DFT results

Cr2TiZr2N5 (R3m), V(Zr)^{0} defect (site 1 of 2), calculated in a cell of 40 atoms / DFT-PBEsol (remark: not the ground state) / density of states within about 0.4 eV of the Fermi level: 0.369 states/eV per atom / spin polarisation near the Fermi level: 6.61 % / net spin moment of the cell: 17.36 μB / largest spin moment on one atom: 2.123 μB
Pt5Se8Te2 (P3m1), V(Pt)^{0} defect (site 1 of 5), calculated in a cell of 45 atoms / HSEsol / density of states within about 0.4 eV of the Fermi level: 0.219 states/eV per atom
Cu3NiTeSe3 (R3m) / revTPSS / density of states within about 0.4 eV of the Fermi level: 0.771 states/eV per atom
famatinite-type Cu3AsSe4, Ir(Cu) defect (site 2 of 2), 1-in-12 replacement / DFT-PBEsol / density of states within about 0.4 eV of the Fermi level: 0.406 states/eV per atom
Mn2Fe5Ni7 (P4/mmm), Co(Ni) defect (site 1 of 4), 7.14% Co doping / DFT-r2SCAN (remark: doubtful: it relaxed to a cell whose proportions differ from the given one's by over 8%) / density of states within about 0.4 eV of the Fermi level: 0.664 states/eV per atom / spin polarisation near the Fermi level: -57.64 % / net spin moment of the cell: 55.65 μB / largest spin moment on one atom: 3.693 μB
Mo12PtGe3 (Pmmm) / DFT-PBEsol / density of states within about 0.4 eV of the Fermi level: 0.528 states/eV per atom
LaPd4Ga (Cmmm), Zn substituting for Ga, 1 in 6 / DFT-PBEsol / density of states within about 0.4 eV of the Fermi level: 0.346 states/eV per atom
NbMo2Se2Te4 (P3m1), I(Te) defect (site 3 of 4), 1-in-16 replacement / DFT-HSE06 (remark: doubtful: the cells may differ in a second way, such as a distortion that only some of them made, so their differences needn't come from the stated change) / density of states within about 0.4 eV of the Fermi level: 0.301 states/eV per atom
AgAl (C2/m) / DFT-HSE06 / density of states within about 0.4 eV of the Fermi level: 0.214 states/eV per atom
Ba2AuSn3 (Fmmm), Sb(Sn) defect (site 1 of 2), 1-in-12 replacement / DFT-r2SCAN / density of states within about 0.4 eV of the Fermi level: 0.342 states/eV per atom
Mg3Zr2Ga3 (Pmmm), V(Mg)^{0} defect (site 2 of 3), calculated in a cell of 32 atoms / v2-sregTM / density of states within about 0.4 eV of the Fermi level: 0.373 states/eV per atom
ZrTi2AgN (P4/mmm) / DFT-r2SCAN / density of states within about 0.4 eV of the Fermi level: 0.741 states/eV per atom
MgScGa (Pnma) / DFT-PBEsol / density of states within about 0.4 eV of the Fermi level: 0.587 states/eV per atom
Ca2RhIn3 (P63/mmc), neutral Ca vacancy, 36-atom cell / DFT (LDA) / density of states within about 0.4 eV of the Fermi level: 0.554 states/eV per atom
Nb5B2As (Fmmm) / r²SCAN+rVV10 / density of states within about 0.4 eV of the Fermi level: 0.273 states/eV per atom
Ti5Si3N (P6_3/mcm), N(Si)^{0} defect, calculated in a cell of 36 atoms / DFT-HSE06 / density of states within about 0.4 eV of the Fermi level: 0.350 states/eV per atom
Zr5Si3 (P-31m), Sb substituting for Si, 1 in 18 / DFT-HSE06 / density of states within about 0.4 eV of the Fermi level: 0.377 states/eV per atom
SrHfP2 (R3m), V(Sr)^{0} defect, calculated in a cell of 28 atoms / r²SCAN+rVV10+SOC / density of states within about 0.4 eV of the Fermi level: 0.230 states/eV per atom
Hf2InAl (P4/mmm) / DFT-HSE06 / density of states within about 0.4 eV of the Fermi level: 0.486 states/eV per atom / shear modulus (Hill average): 65.12 GPa / Young's modulus (Hill average): 162.7 GPa / elastic constant C11: 210.8 GPa / elastic constant C12: 56.18 GPa / elastic constant C13: 64.62 GPa
Co4AsSb3 (Pmm2) / DFT-HSE06 / density of states within about 0.4 eV of the Fermi level: 0.475 states/eV per atom
α-Ta2C, Ir(Ta) defect, 16.7% Ir doping / DFT-r2SCAN / density of states within about 0.4 eV of the Fermi level: 0.441 states/eV per atom
NbMoS2Se2 (Imm2) / HSEsol / density of states within about 0.4 eV of the Fermi level: 0.268 states/eV per atom
TaNbMo6 (P4/mmm), W substituting for Nb, 1 in 4 / DFT-HSE06 / density of states within about 0.4 eV of the Fermi level: 0.390 states/eV per atom
RuInPb (Imma) / DFT-PBEsol / density of states within about 0.4 eV of the Fermi level: 0.706 states/eV per atom / shear modulus (Hill average): 37.50 GPa / Young's modulus (Hill average): 100.0 GPa / highest zone-centre vibration of the computed cell: 214.0 cm⁻¹ / Poisson's ratio (Hill average): 0.334 / longitudinal speed of sound in a polycrystal: 3.770 km/s
Au7Cu2 (P-31m) / r²SCAN+SOC / density of states within about 0.4 eV of the Fermi level: 0.275 states/eV per atom
Y8GeP3Te4 (R-3m), neutral Y vacancy (next to 1 Ge, 2 P and 3 Te), 32-atom cell / DFT-r2SCAN / density of states within about 0.4 eV of the Fermi level: 0.256 states/eV per atom
Ba2MgGa3Al4 (P-4m2), V(Ga)^{0} defect (5-fold site), calculated in a cell of 30 atoms / DFT-PBEsol / density of states within about 0.4 eV of the Fermi level: 0.365 states/eV per atom
Hf2Nb2VC5 (R-3m), Vac(V)^{0} defect, calculated in a cell of 40 atoms / r²SCAN+SOC / density of states within about 0.4 eV of the Fermi level: 0.257 states/eV per atom
NiPo (P6_3/mmc) / r²SCAN+rVV10 / density of states within about 0.4 eV of the Fermi level: 0.599 states/eV per atom
Mn3ZnC2 (P6_3/mmc), C(Zn)^{0} defect, calculated in a cell of 48 atoms / DFT-r2SCAN / density of states within about 0.4 eV of the Fermi level: 0.425 states/eV per atom / spin polarisation near the Fermi level: -27.08 % / net spin moment of the cell: 57.39 μB / largest spin moment on one atom: 2.759 μB
ZrRhPdNi (Pmmm), Au(Rh) defect, 1-in-8 replacement / N12 / density of states within about 0.4 eV of the Fermi level: 0.766 states/eV per atom / largest spin moment on one atom: 0.000 μB
Mg4Au2Sn (R-3m), V(Sn)^{0} defect, calculated in a cell of 28 atoms / DFT-HSE06 / density of states within about 0.4 eV of the Fermi level: 0.306 states/eV per atom